Computed values

V_O + F near the interface of a-Al2O3 on bixbyite In2O3(001), 0.1 Å from interface 1 on the amorphous Al2O3 side by r²SCAN (remark: one site in one model; a nearby site is lower; a lower state of another sort isn't counted; a lower structure may be missing; not checked against measurements) → binding energy (positive if bound) relative to interstitial F 5.2 Å into the amorphous Al2O3 (Fermi level at the VBM of bixbyite In2O3) 1.60 eV, binding energy (positive if bound) relative to interstitial F 5.2 Å into the amorphous Al2O3 (Fermi level at mid-gap of bixbyite In2O3) 1.60 eV, binding energy (positive if bound) relative to interstitial F 5.2 Å into the amorphous Al2O3 (Fermi level at the CBM of bixbyite In2O3) 1.60 eV
an O vacancy with added F near the interface of Al2O3 on GaN(0001), 0.8 Å into the amorphous Al2O3 from interface 1, the Ga face, (0001), of GaN against Al2O3 by HSE (remark: one site in one model; a lower structure may be missing; not checked against measurements) → binding energy (positive if bound) relative to interstitial F 5.2 Å into the amorphous Al2O3 (Fermi level at the VBM of GaN) 2.13 eV, binding energy (positive if bound) relative to interstitial F 5.2 Å into the amorphous Al2O3 (Fermi level at mid-gap of GaN) 2.13 eV